DFT results

crystal & space group & case & method & remark & result \\
\hline
orthorhombic ZrAl₂Pb & Pmm2 & - & DFT (LDA) & doubtful & mean Fermi velocity 4.672 10⁵ m/s \\
orthorhombic La₃Sc & Imm2 & +2.4% axial strain in the [010] direction & DFT (r2SCAN) & - & mean Fermi velocity 1.858 10⁵ m/s; energy relative to the unstrained cell 2.469 meV/atom; uniaxial stress, positive in tension 1.052 GPa \\